First-principles data

1. Li3PSe3S (space group Cm): SevenNet-0+D3(BJ) (machine-learned potential) incompressibility 25 GPa
2. Pt2GeSi (space group P21/m): PET-OMAD-S (machine-learned potential) incompressibility 171 GPa
3. Al (space group Fm-3m): EAM (force field) incompressibility 81 GPa; vs observed: bulk modulus = 75.5 GPa (293 K, 99.99% purity)
4. Co4Cu (space group Immm, No. 71): MEAM (force field) incompressibility 176 GPa
5. cubic diamond (carbon): PBE incompressibility 435 GPa; vs observed: bulk modulus = 420 GPa (diamond, single crystal)
6. ordered Sc0.6Ga0.4N (space group C2/m, No. 12): LDA incompressibility 226 GPa
7. AlGa2In3P6 (space group P3m1, No. 156): GFN1-xTB (tight binding) incompressibility 70 GPa
8. ordered Mg0.2Zn0.8S (space group R3m, No. 160): PBE incompressibility 73 GPa
9. Al3GaGe4Sr4 (space group P-6m2, No. 187): SevenNet-l3i5 (machine-learned potential) incompressibility 43 GPa
10. IPZr (space group P3m1, No. 156): PBE+D3(BJ) incompressibility 33 GPa
11. Ni2CuZn3 (space group P4/mmm): PBEsol incompressibility 157 GPa
12. Cu4N4Sn (space group P-43m, No. 215): PET-OMat-S (machine-learned potential) incompressibility 141 GPa
13. alpha-elemental tin: PBEsol incompressibility 42 GPa; vs observed: bulk modulus = 42.6 GPa (α (diamond cubic))
14. rock-salt lead monoselenide: SCAN incompressibility 54 GPa; vs observed: bulk modulus = 54 GPa (cubic, from elastic constants)
15. ordered CdTe0.5Se0.5 (space group P-4m2, No. 115): PET-MAD-S 1.6 (machine-learned potential) incompressibility 42 GPa
16. CoHfW (space group Fmmm, No. 69): MACE-MPA-0 (machine-learned potential) incompressibility 170 GPa